Simulation summary

Crystal, System, Theory, Remark, "E_t − E_v (+3/+2), a-La2O3 [eV]"
an O vacancy with 2 N in place of 2 O beside it near the interface of amorphous La2O3 on amorphous SiO2, 1.8 Å into the amorphous La2O3 from interface 1, HSE, one site in one model; a metastable level; involves a charge at which two N have bonded as N2 or its anion; the defect moves or rebonds away from this site; includes a wider rearrangement of the stack; an unsure charge correction; this method missed its lab check, 2.71